| crystal | space group | system | functional | mean distance to the closest neighbouring atom [Å] | average distance from the Zn site to its first coordination shell [Å] |
|---|---|---|---|---|---|
| tetragonal Zn8Mn4La | I4/mmm, No. 139 | on the lattice of LaMn4Al8 | DFT (PBEsol) | 2.639 | 2.807 |